Calculated properties

* TaO2F (P6/mmm, no. 191): r2SCAN net spin moment 0.0 μ_B/atom
* Ni3CoTe8 (P-3m1, no. 164): r2SCAN net spin moment 0.0 μ_B/atom
* Sr3Lu(BO3)3 (P6_3, no. 173): HSE06 net spin moment 0.0 μ_B/atom
* Sr2Pb2Ti3O10 (Fmm2, no. 42): r2SCAN net spin moment 0.0 μ_B/atom
* K7PbPdTa7O24 (R3m, no. 160): r²SCANh net spin moment 0.0 μ_B/atom
* Li4Zn3S5 (R3m): r2SCAN net spin moment 0.0 μ_B/atom
* GaAl8N9 (P3m1): r2SCAN net spin moment 0.0 μ_B/atom
* FeAl2SiN4 (Pmn21): r2SCAN net spin moment 0.0 μ_B/atom
* IrPt (C2/m, no. 12): r2SCAN net spin moment 0.0 μ_B/atom
* Ca2HfO3 (P63/mmc): r2SCAN net spin moment 0.0 μ_B/atom
* CeNbRu2 (P4/mmm): r2SCAN net spin moment 0.2 μ_B/atom
* ZnI2 (Fdd2, no. 43): r²SCAN+rVV10 net spin moment 0.0 μ_B/atom
* Zr2WRu5B2 (P4/mbm, no. 127): r2SCAN net spin moment 0.0 μ_B/atom
* Ti3Pt2B4 (P-3m1): r2SCAN net spin moment 0.0 μ_B/atom
* BaLu2Te4 (Pnma): r2SCAN net spin moment 0.0 μ_B/atom
* KCuCr2O4 (P-3m1, no. 164): r²SCAN+U net spin moment 0.0 μ_B/atom